Calculated properties

Task: estimate the DFT (r2SCAN) result for B4N2PAs (P3m1).
Answer: volume 9.3 Å³/atom

Task: estimate the LMBJ result for Na2InGaSe4 (Amm2) (remark: doubtful).
Answer: hole mass (harmonic mean over directions) 1.605 m_e

Q: What does PET-OMat-S (machine-learned potential) give for calcium platinum silicide (Ca2Pt6Si) (C2/m)?
A: The volume is 18.0 Å³/atom.

Task: estimate the HSE06+D3(BJ) result for CH7Ga3O (P-1) (remark: doubtful).
Answer: hole mass (harmonic mean over directions) 0.971 m_e